Calculated properties

- In2TeSe [Cm], ordering with Cm symmetry, 56% of pairs unlike: MACE-MPA-0+D3(BJ) (machine-learned potential) ΔE relative to the Cm ordered structure (48% unlike pairs) -2.457 meV per atom